Calculated properties

Task: estimate the r2SCAN+U result for pyroxene SrMnGe2O6.
Answer: highest phonon frequency 878 cm-1, highest longitudinal phonon frequency at gamma 854 cm-1, mean phonon frequency 360 cm-1, Debye temperature of the mean phonon frequency 691 K, widest phonon gap 157 cm-1 and zero point energy 67.0 meV/atom

Q: What does r2SCAN give for MoSi2-type Zr2Pd?
A: The highest phonon frequency is 229 cm-1, the mean phonon frequency is 132 cm-1, the Debye temperature of the mean phonon frequency is 254 K, the widest phonon gap is 0 cm-1, the zero point energy is 24.6 meV/atom and the isochoric specific heat at 298 K is 0.249 J/(g K).

Task: estimate the r2SCAN+U result for MgFeTi4O10 [Amm2].
Answer: highest phonon frequency 868 cm-1, highest longitudinal phonon frequency at gamma 863 cm-1, mean phonon frequency 387 cm-1, Debye temperature of the mean phonon frequency 742 K, widest phonon gap 0 cm-1 and zero point energy 71.9 meV/atom

Q: What does r2SCAN+rVV10 give for Hg3SeS2 [Cc] (remark: may be too low, without LO-TO splitting)?
A: The highest phonon frequency is 280 cm-1.

Task: estimate the r2SCAN+U result for BiFe(BO3)2 [R-3].
Answer: highest phonon frequency 1336 cm-1, highest longitudinal phonon frequency at gamma 1329 cm-1, mean phonon frequency 498 cm-1, Debye temperature of the mean phonon frequency 955 K, widest phonon gap 262 cm-1 and zero point energy 92.6 meV/atom

Q: What does r2SCAN give for Ba2NdRuO6 [C2/m]?
A: The highest phonon frequency is 763 cm-1, the mean phonon frequency is 279 cm-1, the Debye temperature of the mean phonon frequency is 534 K, the widest phonon gap is 88 cm-1, the zero point energy is 51.8 meV/atom and the isochoric specific heat at 298 K is 0.337 J/(g K).

Task: estimate the r2SCAN result for Al4As2O9 [Pbam].
Answer: highest phonon frequency 1028 cm-1, highest longitudinal phonon frequency at gamma 1028 cm-1, mean phonon frequency 453 cm-1, Debye temperature of the mean phonon frequency 870 K, widest phonon gap 85 cm-1 and zero point energy 84.3 meV/atom

Q: What does r2SCAN give for Ba(NH3)(BH4)2 [Pnma]?
A: The highest phonon frequency is 3575 cm-1, the highest longitudinal phonon frequency at gamma is 3574 cm-1, the mean phonon frequency is 1133 cm-1, the Debye temperature of the mean phonon frequency is 2174 K, the widest phonon gap is 997 cm-1 and the zero point energy is 210.8 meV/atom.

Q: What does r2SCAN give for Ba2PaO4 [Pbam] (remark: may be too low, without LO-TO splitting)?
A: The highest phonon frequency is 507 cm-1.

Task: estimate the r2SCAN result for half-Heusler NiZnSb.
Answer: highest phonon frequency 222 cm-1, mean phonon frequency 148 cm-1, Debye temperature of the mean phonon frequency 283 K, widest phonon gap 23 cm-1, zero point energy 27.4 meV/atom and isochoric specific heat at 298 K 0.291 J/(g K)

Task: estimate the r2SCAN result for Cs2MgH4 [I4/mmm].
Answer: highest phonon frequency 1151 cm-1, highest longitudinal phonon frequency at gamma 1101 cm-1, mean phonon frequency 489 cm-1, Debye temperature of the mean phonon frequency 938 K, widest phonon gap 245 cm-1 and zero point energy 90.9 meV/atom

Q: What does r2SCAN+rVV10 give for NaLiTe [Pnma]?
A: The highest phonon frequency is 348 cm-1, the highest longitudinal phonon frequency at gamma is 345 cm-1, the mean phonon frequency is 171 cm-1, the Debye temperature of the mean phonon frequency is 328 K, the widest phonon gap is 80 cm-1 and the zero point energy is 31.8 meV/atom.

Q: What does r2SCAN+U give for Mg14ZnFeO16 [Pmmm]?
A: The highest phonon frequency is 691 cm-1, the highest longitudinal phonon frequency at gamma is 685 cm-1, the mean phonon frequency is 383 cm-1, the Debye temperature of the mean phonon frequency is 735 K, the widest phonon gap is 0 cm-1 and the zero point energy is 71.3 meV/atom.

Q: What does r2SCAN give for BiIn2TaO8 [Cmmm]?
A: The highest phonon frequency is 796 cm-1, the mean phonon frequency is 337 cm-1, the Debye temperature of the mean phonon frequency is 647 K, the widest phonon gap is 31 cm-1, the zero point energy is 62.7 meV/atom and the isochoric specific heat at 298 K is 0.313 J/(g K).

Task: estimate the r2SCAN result for Li3Sr2C6O6N6F [P63/m].
Answer: highest phonon frequency 1601 cm-1, highest longitudinal phonon frequency at gamma 1593 cm-1, mean phonon frequency 619 cm-1, Debye temperature of the mean phonon frequency 1187 K, widest phonon gap 178 cm-1 and zero point energy 115.0 meV/atom

Task: estimate the r2SCAN+U result for V2OF5 [P1].
Answer: highest phonon frequency 851 cm-1, highest longitudinal phonon frequency at gamma 848 cm-1, mean phonon frequency 324 cm-1, Debye temperature of the mean phonon frequency 622 K, widest phonon gap 159 cm-1 and zero point energy 60.3 meV/atom

Q: What does r2SCAN+rVV10 give for Ag2In2Te3S [C2]?
A: The highest phonon frequency is 310 cm-1, the highest longitudinal phonon frequency at gamma is 310 cm-1, the mean phonon frequency is 119 cm-1, the Debye temperature of the mean phonon frequency is 227 K, the widest phonon gap is 44 cm-1 and the zero point energy is 22.1 meV/atom.

Q: What does r2SCAN give for Ca(PF6)F [P-1]?
A: The highest phonon frequency is 965 cm-1, the highest longitudinal phonon frequency at gamma is 965 cm-1, the mean phonon frequency is 386 cm-1, the Debye temperature of the mean phonon frequency is 740 K, the widest phonon gap is 144 cm-1 and the zero point energy is 71.7 meV/atom.

Q: What does r2SCAN+U give for BaCaCrF7 [P2/c]?
A: The highest phonon frequency is 622 cm-1, the mean phonon frequency is 268 cm-1, the Debye temperature of the mean phonon frequency is 514 K, the widest phonon gap is 36 cm-1, the zero point energy is 49.8 meV/atom and the isochoric specific heat at 298 K is 0.585 J/(g K).

Task: estimate the r2SCAN result for ZrTi2Ni9 [R-3m].
Answer: highest phonon frequency 301 cm-1, mean phonon frequency 204 cm-1, Debye temperature of the mean phonon frequency 392 K, widest phonon gap 0 cm-1, zero point energy 38.0 meV/atom and isochoric specific heat at 298 K 0.384 J/(g K)

Q: What does r2SCAN+rVV10 give for ZnMnTe2 [R3m]?
A: The highest phonon frequency is 217 cm-1, the highest longitudinal phonon frequency at gamma is 217 cm-1, the mean phonon frequency is 128 cm-1, the Debye temperature of the mean phonon frequency is 245 K, the widest phonon gap is 21 cm-1 and the zero point energy is 23.7 meV/atom.

Task: estimate the r2SCAN result for YAuGeS3 [Pnma].
Answer: highest phonon frequency 380 cm-1, highest longitudinal phonon frequency at gamma 380 cm-1, mean phonon frequency 170 cm-1, Debye temperature of the mean phonon frequency 327 K, widest phonon gap 24 cm-1 and zero point energy 31.7 meV/atom

Q: What does r2SCAN+U give for Mn4SiO7 [P63]?
A: The highest phonon frequency is 958 cm-1, the highest longitudinal phonon frequency at gamma is 954 cm-1, the mean phonon frequency is 383 cm-1, the Debye temperature of the mean phonon frequency is 735 K, the widest phonon gap is 201 cm-1 and the zero point energy is 71.2 meV/atom.

Task: estimate the r2SCAN result for Ca3Bi2O7 [Cmc21] (remark: has imaginary modes; may be too low, without LO-TO splitting).
Answer: highest phonon frequency 513 cm-1